DFT-PBEsol run on karrooite (MgTi2O5) in Cmcm, Ga substituting for Mg, 25% Ga (remark: doubtful) finished: total spin moment per cell = 0.344 μB, maximum local spin moment = 0.035 μB
HISS run on KCdFCl₂ in #11, neutral K monovacancy, supercell of 30 atoms finished: total spin moment per cell = 1 μB
DFT-PBEsol run on TiGeO4 in P2/c, Er substituting for Ti, 1 in 4 finished: total spin moment per cell = 4 μB, maximum local spin moment = 3.089 μB
r²SCAN+D3(BJ) run on FeCl3 in P1, Zn substituting for Fe (site 1 of 2), 1 in 8 finished: total spin moment per cell = 4 μB, maximum local spin moment = 3.837 μB
DFT (LDA) run on (pentafluorophenyl)silver(I) (AgC₆F₅) in #63, B incorporated on the C sublattice (site 1 of 4), 4.17% B doping (remark: doubtful: the moment doesn't fit the electron count, so bands are partly filled on this k-mesh) finished: total spin moment per cell = 0.868 μB, maximum local spin moment = 0.149 μB
DFT (LDA) run on Ba₂CdAsBi in #36, Ge incorporated on the As sublattice, 1-in-6 replacement (remark: doubtful) finished: total spin moment per cell = 0.282 μB, maximum local spin moment = 0.145 μB
LDA+U run on SO3 in P21/c, Ni substituting for S, 1 in 8 finished: total spin moment per cell = 2 μB, maximum local spin moment = 0.757 μB
DFT-r2SCAN run on LiAcSbH in P3m1, neutral Ac vacancy, 32-atom cell (remark: doubtful) finished: total spin moment per cell = 0.101 μB, maximum local spin moment = 0.035 μB
r²SCAN+rVV10 run on alpha-divanadium pentoxide in #59, Zn incorporated on the vanadium sublattice, 1-in-8 replacement finished: total spin moment per cell = 3 μB, maximum local spin moment = 1.562 μB
r²SCAN+rVV10 run on ilmenite nickel titanium trioxide in #148, Ge incorporated on the Ni sublattice, 1-in-8 replacement (remark: not the ground state) finished: total spin moment per cell = 12 μB, maximum local spin moment = 1.592 μB
rVV10 run on MgB₂F₈ in #12, neutral F monovacancy (site 1 of 3), supercell of 33 atoms finished: total spin moment per cell = 1 μB, maximum local spin moment = 0.143 μB
GAM run on Ga₃Al₅As₆Sb₂ in #8, Sn incorporated on the Sb sublattice (next to 3 Al and 1 Ga), 1-in-6 replacement (remark: doubtful: the moment doesn't fit the electron count, so bands are partly filled on this k-mesh) finished: total spin moment per cell = 0.555 μB, maximum local spin moment = 0.073 μB
vdW-DF-C09 run on Mg₂Co₃CuO₈ in #160, Ir incorporated on the Co sublattice, 1-in-6 replacement (remark: doubtful: the moment doesn't fit the electron count, so bands are partly filled on this k-mesh) finished: total spin moment per cell = 3.021 μB, maximum local spin moment = 0.380 μB
GAM run on copper tetraiodomercurate (Cu₂HgI₄) in #111, neutral H interstitial defect, supercell of 28 atoms finished: total spin moment per cell = 1 μB, maximum local spin moment = 0.193 μB
DFT-r2SCAN run on HgZn₃Te₄ in #160, Bi incorporated on the Te sublattice (site 4 of 4), 1-in-16 replacement (remark: doubtful: the moment doesn't fit the electron count, so bands are partly filled on this k-mesh) finished: total spin moment per cell = 0.556 μB, maximum local spin moment = 0.100 μB
DFT-PBEsol run on Cs2KIrF6 in Fm-3m, Pb substituting for Ir, 1 in 4 finished: total spin moment per cell = 1 μB